Calculated properties

AgPbSeF (P4/nmm), (101) surface, 11.2 Å film / HSE06 hybrid DFT / ionization energy 5.54 eV
As2 Ca1 (010) (Pnma, orthorhombic), d_slab = 7.6 Å / DFT-LDA / ionization energy 4.16 eV
Br3 Rb2 Tl1 (100) (Immm, orthorhombic), d_slab = 9.5 Å / DFT (PBEsol) / ionization energy 5.04 eV
Ca2CdO3, (001) film, about 10 Å thick ({110} on the underlying cubic axes), with Sr for the outermost Ca / HSE06 hybrid DFT / ionization energy 3.33 eV
silicon ditelluride (SiTe₂), neutral V_Si in a sheet, 24-atom simulation cell / DFT (PBEsol) (remark: doubtful: it relaxed to a cell whose proportions differ from the given one's by over 8%) / ionization energy 4.75 eV
Ge8 S3 Se3 Te2 (Cm, monoclinic), free-standing 2D crystal, 1L / HISS (remark: doubtful) / ionization energy 5.07 eV
O1 Po1 Sr2 (100) (P4/nmm, tetragonal), d_slab = 9.6 Å / rev-vdW-DF2 / ionization energy 3.82 eV
aluminium niobate (AlNbO₄) (I4₁md, tetragonal), (110)-oriented surface, d_slab = 9.1 Å / r²SCAN+D3(BJ) / ionization energy 8.07 eV
Pb1 Sn5 Te6 (010) (C2/m, monoclinic), d_slab = 13.4 Å / HSE06 hybrid DFT / ionization energy 4.75 eV
Cd2 Hg1 Te3 (100) (Pmn2₁, orthorhombic), d_slab = 6.9 Å / HISS / ionization energy 5.82 eV
WAlO4 (P21/c), (010) surface, 9.0 Å film / HISS / ionization energy 5.45 eV
Hg2 Mg1 S4 Zn1 (11-20) (R3m, rhombohedral), d_slab = 10.1 Å / HSE06 hybrid DFT / ionization energy 6.40 eV